crystal & symmetry & system & theory & QTAIM charge of Ga in the ground-state configuration [e] & magnetic moment of Ga in the lowest-energy state [μ_B] & relaxation volume Ω$_{rel}$ of the lowest-energy state [Å^3] & closest Ga-C contact in the lowest-energy structure [angstrom] \\
\hline
NbC & Fm$\bar{3}$m & Ga diffusion via vacancies, replacing niobium, with a niobium-site vacancy as its partner & r²SCAN & 1.44 & 0 & -4.0 & 2.13 \\